Computed values

1. Rh₂Sn₆Ge (Pmmn, orthorhombic): PBEsol magnetic moment 0.00 μ_B/atom
2. RuMoF6 (Imma): r2SCAN+U theoretical density 3.34 g cm⁻³
3. Al2GeS (I-42d): r2SCAN+rVV10 volume 21.7 Å3/atom
4. LiZr₁₀CoPd₁₀Pb₁₀ (C222, orthorhombic): PBEsol volume 20.7 Å3/atom